Formula & Case & Functional & Remark & Nuclear quadrupole interaction constant C_Q(¹¹⁵In) [MHz] \\
\hline
low-density a-InGaZnO₄ (ρ = 4.75 g/cm³) & In atom (bonded to 5 O; 3.79 Å from the defect) at an O vacancy holding two H (charge 0; as two H on metals; the missing O was bonded to 2 In, 1 Ga and 1 Zn; nearest metals Zn at 2.0 Å, Ga at 2.4 Å, In at 2.5 Å, In at 2.5 Å and Ga at 3.3 Å) & HSE06 on r2SCAN geometries & such values missed their lab check, which had only other elements; a learned potential made the glass & 357 \\